First-principles data

PET-OMAD-S (machine-learned potential) gives CaNiF6 (space group R-3, #148) a G_Hill of 16.59 GPa, a VRH-averaged elastic modulus E of 39.25 GPa, a c11 of 38.93 GPa, a c12 of -1.77 GPa, a c13 of 18.71 GPa and a c33 of 55.41 GPa. PET-OMat-S (machine-learned potential) predicts that InTi4NiSe8 (space group F-43m, #216) has a G_Hill of 23.57 GPa, a VRH-averaged elastic modulus E of 63.95 GPa, a c11 of 106.7 GPa, a c12 of 57.93 GPa, a c44 of 23.04 GPa and a ν_VRH of 0.356. PBEsol predicts that MgHg2ZnTe4 (space group P-4m2, #115) (lattice parameters set to CdHg2ZnTe4 values) has a G_Hill of 14.90 GPa, a VRH-averaged elastic modulus E of 39.82 GPa, a c11 of 65.67 GPa, a c12 of 22.25 GPa and a c13 of 34.21 GPa. SevenNet-0 (machine-learned potential) predicts that IrPt (space group I41/amd) has a G_Hill of 53.09 GPa, a VRH-averaged elastic modulus E of 149.7 GPa, a c11 of 307.2 GPa, a c12 of 263.6 GPa, a c13 of 258.6 GPa and a c33 of 328.6 GPa. PET-OMat-S (machine-learned potential) predicts that TaTi2C (space group Cmmm, #65) has a G_Hill of 87.20 GPa, a VRH-averaged elastic modulus E of 220.2 GPa, a ν_VRH of 0.263, a longitudinal wave speed cL in a polycrystal of 5.726 km/s, a transverse sound velocity vt of the polycrystalline aggregate of 3.248 km/s and a θD from elastic constants of 440.9 K. PET-OMat-S (machine-learned potential) predicts that Hf3CoBi (space group P21/m, #11) has a G_Hill of 36.81 GPa, a VRH-averaged elastic modulus E of 94.79 GPa, a ν_VRH of 0.288, a longitudinal wave speed cL in a polycrystal of 3.157 km/s, a transverse sound velocity vt of the polycrystalline aggregate of 1.724 km/s and a θD from elastic constants of 205.7 K. PBEsol gives Sc8Ge4TeSe3 (space group R-3m, #166) a G_Hill of 43.88 GPa, a VRH-averaged elastic modulus E of 111.2 GPa, a c11 of 130.7 GPa, a c12 of 49.08 GPa, a c13 of 57.87 GPa and a c33 of 125.8 GPa. PET-OMat-S (machine-learned potential) gives AgCu8In3 (space group R3m, #160) a G_Hill of 39.97 GPa, a VRH-averaged elastic modulus E of 106.3 GPa, a c11 of 161.8 GPa, a c12 of 78.73 GPa, a c13 of 72.99 GPa and a c33 of 161.8 GPa.